monoclinic HfO₂ (P2₁/c), Pd-on-Hf substitution (Pd_Hf), spin-polarized, total moment 1 μB at charge state +1 and 0 μB at charge state 0 / DD-r2SCAN (remark: such values missed their lab check) / FWHM at 0 K of the luminescence from electron capture by a centre of charge +1 0.48 eV
β-Si3N4 (P63/m), Ir on Si's site, net spin 0 μB at charge -3 and 1 μB at charge -4 / HISS (remark: a lower electronic state was found; an unsure charge correction; such values missed their lab check) / spectral width of the emission at T = 0 K (h⁺ capture, initial q = -4) 0.51 eV
4H-SiC, F-vacancy pair (F_C–v_Si), hk configuration, C(h) and Si(k) sites, total magnetic moment 1 μ_B for q = 0 and 0 μ_B for q = -1 / HISS (remark: such values missed their lab check) / FWHM at 0 K of the luminescence from electron capture by a centre of charge 0 0.46 eV / spectral width of the emission at T = 0 K (h⁺ capture, initial q = -1) 0.44 eV
Si, substitutional Ni dopant (Ni_Si), spin-polarized, total moment 0 μB at charge state 0 and 1 μB at charge state -1 / HSE06 (remark: the spin is unsure; such values missed their lab check) / FWHM at 0 K of the luminescence from electron capture by a centre of charge 0 0.12 eV
GaN, Sr-on-Ga substitution (Sr_Ga), spin-polarized, total moment 1 μB at charge state 0 and 0 μB at charge state -1 / HSE06 (remark: such values missed their lab check) / FWHM at 0 K of the luminescence from electron capture by a centre of charge 0 0.39 eV